formula & case & functional & remark & ΔΔE_TS (covered − clean, each vs. gas phase) [eV] \\
\hline
*Ta(CH$_{3}$)$_{3}$Cl$_{2}$ decomposition to *Ta(CH$_{3}$)$_{2}$Cl$_{2}$ + *CH$_{3}$ over the Al-terminated (110) facet of Al$_{3}$Ta already covered by 17.9 Ta adatoms per nm² & 1.4 nm² of surface per periodic cell & RPBE//rev-vdW-DF2 & it binds differently on the clean surface; DFT didn't follow the whole path; the clean surface's value is doubtful; further bonds break past the saddle & -4.23 \\
CH$_{3}$OH* → CH$_{3}$O* + H* on acac-precovered Ru(10$\bar{1}$5) (1.8 acac/nm²) & 1.69 nm² cell, acac: acetylacetonate & optB88-vdW//rev-vdW-DF2 & the same calculation in rev-vdW-DF2 missed its lab check on clean surfaces' barriers; the barrier may be too high, as the path starts above the reactants' lowest state; the clean surface's cell may differ in width & 0.31 \\
reaction Ni(CO)$_{4}$* → Ni(CO)$_{3}$* + CO* on Ni/Si-terminated NiSi(111) precovered with 3.5 CH$_{3}$ per nm² & 1.16 nm² of surface per periodic cell & optB88-vdW//rev-vdW-DF2 & the same calculation in rev-vdW-DF2 missed its lab check on clean surfaces' barriers; the layer rearranges into a higher form than its reference, and a lower one may exist; it binds differently on the clean surface; the clean surface's value is doubtful & 0.84 \\
reaction Ni(CH2CHCH2)(Cp)* → Ni(CH2CCH2)(Cp)* + H* on Ni-terminated δ-Ni2Si(100) (axes b < a < c) precovered with 1.9 CH2CHCH2 per nm² & 1.05 nm² of surface per periodic cell & rev-vdW-DF2 & this method missed its lab check on clean surfaces' barriers; the layer rearranges into a higher form than its reference, and a lower one may exist; close to its periodic image, so may depend on the cell's size; DFT didn't follow the whole path; it binds differently on the clean surface & 0.92 \\
surface reaction H$_{2}$(ad) → 2 H(ad) on Ir(211) with coadsorbed acetylacetonate (acac) at 2.2 nm⁻² & 1.82 nm² cell, acac: acetylacetonate & optB88-vdW//rev-vdW-DF2 & the same calculation in rev-vdW-DF2 missed its lab check on clean surfaces' barriers; the saddle is mainly another motion than the bond's breaking; the clean surface's value is doubtful; the clean surface's cell may differ in width & 0.06 \\
reaction MoCp2Cl2* + O* → MoCpCl2* + cyclo[CH(O)CHCHCHCH]* on Mo(110) precovered with 9.1 O per nm² & 1.75 nm² of surface per periodic cell & rev-vdW-DF2 & this method missed its lab check on clean surfaces' barriers; the barrier may be far too high, as the path may not begin at the reactant's lowest pose; the clean surface was searched harder than the layer; only an estimate, as no saddle converged; it binds differently on the clean surface; the clean surface's cell may differ in width; the clean surface's value is doubtful & 1.15 \\
the reaction Cu(dmap)2* + H* → Cu(dmap)* + Hdmap* on Al-terminated θ-CuAl2(001) precovered with 16.4 H per nm² & 1.83 nm² cell, Hdmap: 1-dimethylamino-2-propanol, dmap: 1-dimethylamino-2-propoxide & RPBE//rev-vdW-DF2 & the barrier may be far too high, as the path may not begin at the reactant's lowest pose; the surface itself rearranges; the layer rearranges into a higher form than its reference, and a lower one may exist; may include a further rebuilding of the surface; the clean surface was searched harder than the layer; the clean surface's cell may differ in width; the clean surface's value is doubtful & 4.06 \\
reaction Rh(MeCp)(chd)* → Rh(cyclo[C(CH2)CHCHCHCH])(chd)* + H* on Rh(211) precovered with 7.9 NH per nm² & 1.78 nm² cell, chd: 1,3-cyclohexadiene & RPBE//rev-vdW-DF2 & it binds differently on the clean surface & 1.86 \\